* aqueous cleavage of the Si-O bond of Si(OSi(OH)3)F2-OSi(OH)3 (a cluster model of SiO2) by HF, 3 further explicit waters, etchant at 1 mol/L, associative path: r²SCAN-D4/SMD//B3LYP-D4 (remark: this method missed its lab check; in ωB97M-V/SMD it lies below a neighboring minimum, so is no barrier from that side) G(TS2) − G(separated reactants) for H transfer at 25 °C 13.8 kJ/mol
* OH-terminated amorphous TiO2 (4.1 OH nm⁻²), reaction [C6H5N]H* + Ru(EtCp)2 → [C6H5N]Ru(EtCp)* + EtCpH (Ru(EtCp)2 = bis(ethylcyclopentadienyl)ruthenium) at a full inhibitor layer of aniline (bound by aniline + OH* → C6H6N* + H2O; 2.7 per nm²), 1.46 nm² cell, gas at 10 Pa: transition-state theory on HSE06-D3(BJ)//r²SCAN+rVV10 (remark: not checked against measurements; an unconfirmed saddle; one patch of a glass that a learned potential made; with estimated vibrations) Arrhenius activation energy E_a with the adsorbed state as initial state, T = 250 °C 2.74 eV, log10 of the surface reaction rate constant relative to the adsorbed state, k in s⁻¹, T = 250 °C -13.7, common logarithm of the rate coefficient for the reverse process (per second) at 250 °C 4.5, base-10 logarithm of the reactive sticking coefficient, 250 °C -21.2
* the reaction CCHCHCH(C)O* → CHCHC* + CCHO* on Ir(211): harmonic transition-state theory on RPBE//rev-vdW-DF2 log10 k_fwd (s⁻¹) at 200 °C 6.8, log10 k_fwd (s⁻¹) at 300 °C 8.0, log10 k_fwd (s⁻¹) at 400 °C 8.9, log10 of the reverse rate constant in s⁻¹ at 300 °C, per site at unit coverages 0.0
* surface reaction WCl6* + SiH3* ⟶ WCl5* + SiH3Cl* on the Si-terminated tetragonal WSi2(112) slab: harmonic transition-state theory on RPBE//rev-vdW-DF2 (remark: no saddle, as the path falls straight to the products) log10 of the site-normalized forward rate constant in s⁻¹ at unit coverages, 200 °C 7.9, log10 of the site-normalized forward rate constant in s⁻¹ at unit coverages, 300 °C 8.4, log10 of the site-normalized forward rate constant in s⁻¹ at unit coverages, 400 °C 8.7, log10 of the reverse rate constant in s⁻¹ at 300 °C, per site at unit coverages 10.6
* 180° ferroelectric domain wall lying in the (11-20) plane of wurtzite Al0.833Mg0.083Zr0.083N, the armchair inversion boundary, one random arrangement of 240 sites: r²SCAN+rVV10 unit-cell parameter a in the single-domain state 3.173 Å, monodomain lattice parameter c 5.009 Å
* pseudomorphic Ti overlayer on Pt(100): r²SCAN+rVV10 ε_xx = ε_yy relative to fcc (100) at equal atomic volume (positive = tension) -4.1 %
* gaseous Ru(CO)4(CNMe), CNMe: methyl isocyanide: PBE0-D3(BJ) dipole moment μ 5.84 D, HOMO level -6.37 eV, calculated E_LUMO − E_HOMO 5.63 eV, vibrational zero-point energy 212.1 kJ/mol, standard entropy S° at 298 K 503 J/(mol K), harmonic IR peak position of the most intense band 2075 cm^-1
* gas-phase dissociative ionization e⁻ + Ti(NEt2)2 → Ti(NEt2) + NEt2⁺ (rearranged) + 2 e⁻: B2GP-PLYP-D3(BJ)//ωB97X-D3(BJ) (remark: not checked against measurements; a ground state's spin is unsure; an electronic state is unsure) thermochemical reaction threshold ΔE(0 K) 8.71 eV
* gas-phase reaction SiMe3Cl + HF → SiMe3F + HCl: transition-state theory on CCSD(T)//PBE0-D3(BJ) (remark: not checked against measurements; the barrier from the reactants' complex may be much higher) log10 of the effective first-order rate constant in s⁻¹ for 100 Pa of coreactant at 200 °C -10.3, log10 of the effective first-order rate constant in s⁻¹ for 100 Pa of coreactant at 300 °C -8.0, log10 of the effective first-order rate constant in s⁻¹ for 100 Pa of coreactant at 400 °C -6.4
* the aqueous cleavage of the In-O bond of In(OH)2(H2O)-OZn(OH)(H2O)2 (a cluster model of an oxide of In, Ga, Zn or Sn, such as IGZO or ITO) by H2O2 (keeping its O-O bond), 3 further explicit waters, etchant at 1 mol/L, a path on which the metal first binds the new group: r²SCAN-D4/SMD//B3LYP-D4 (remark: this method missed its lab check; the change with temperature is unreliable; the metal has fewer neighbors than in many solids, so may react far more easily than its film; the metal may hold too few waters; ωB97M-V's barriers on metals are below measured ones; forms with a further bridge, which can be much lower, were left out) log10(k_Eyring/s⁻¹) per bond at 80 °C with 1 mol/L etchant 6.2
* cymene adsorbed on Ru(0001), cymene: p-cymene: rev-vdW-DF2 (remark: this method missed its lab check on binding energies) Gibbs free energy change on adsorption (harmonic) at 200 °C and 10 Pa -1.32 eV, Gibbs free energy change on adsorption (harmonic) at 300 °C and 10 Pa -1.00 eV, Gibbs free energy change on adsorption (harmonic) at 400 °C and 10 Pa -0.69 eV
* bare Si0.5Ge0.5(100)-p(2×2) with asymmetric dimers, one impact of a neutral 25 eV Ar atom, incident along the normal, aimed at a point 0.1 Å from the middle of the widest gap between the top atoms, on a line that passes 0.51 Å from Ge 2.9 Å below the top and 1.52 Å from Ge 4.3 Å below the top, slab at 0 K, depths below the host's highest atom, negative above it: r²SCAN molecular dynamics (remark: one trajectory, not a mean) projectile depth position (t = 39.6 fs) 1.58 Å, projectile depth position (t = 43.7 fs) 1.69 Å, projectile depth position (t = 66.9 fs) 1.64 Å, projectile depth position (t = 107.3 fs) 0.32 Å, projectile depth position (t = 142.5 fs) -1.54 Å, projectile depth position (t = 165.4 fs) -2.78 Å